HSE06 ΔSCF on r2SCAN+rVV10 geometries run on fluorinated monoclinic HfO2(001) surface with 7.6 bridging F atoms per nm², surface O atom (bonded to 2 Hf, and to Si of the adsorbate; 0.4 Å below the adsorbate-free surface's top heavy atom) beside intact adsorbed SiF4, areal coverage of 0.95 per square nanometer (remark: its lab check passed, but had no case like this; one of several forms of this termination; the surface is metastable, as it has a lower form; at best metastable, as a reacted form is lower) finished: O 1s BE (vs. E_vac of the adsorbate-free surface, one-point calibration to experiment) = 537.63 eV, ΔBE(O 1s) vs. the substrate peak = 1.15 eV
HSE06 ΔSCF on r2SCAN+rVV10 geometries run on hydroxylated α-cristobalite SiO2(101) (single silanols, 4.9 OH/nm²), surface O atom (bonded to Si, and to Sb of the adsorbate; 0.3 Å below the adsorbate-free surface's top heavy atom) beside the adsorbed product of the step O-SbCl2* + H2S → O-SbCl(SH)* + HCl (earlier: SbCl3 binds at O-H and loses Cl as HCl), areal coverage of 0.61 per square nanometer (remark: its lab check passed, but had no case like this; the product may have lower forms; less sure, as electrons probably drifted into a level that the hole pulls down) finished: O 1s BE (vs. E_vac of the adsorbate-free surface, one-point calibration to experiment) = 536.98 eV, ΔBE(O 1s) vs. the substrate peak = -0.97 eV
PBEsol ΔSCF on r2SCAN+rVV10 geometries run on amorphous Al2O3 with 7.2 OH per nm², surface O atom (bonded to H and 2 Al; donating an H bond to O; 2.5 Å below the adsorbate-free surface's top heavy atom) beside intact adsorbed W(CO)6, coverage 0.90 per nm² (remark: its lab check passed, but had no case like this; one small patch, and a learned potential made the glass; the surface is metastable, as it has a lower form; a bond of the surface opens) finished: O 1s BE (vs. E_vac of the adsorbate-free surface, one-point calibration to experiment) = 537.65 eV, ΔBE(O 1s) vs. the substrate peak = 1.60 eV